When Hf5NbPd2 (I4/mmm) is calculated with SevenNet-l3i5 (machine-learned potential) (remark: doubtful: the cell and its end members may not have kept one structure), the ΔE_mix vs. Cmmm Nb3Pd and Cmmm Hf3Pd is -46.48 meV atom⁻¹.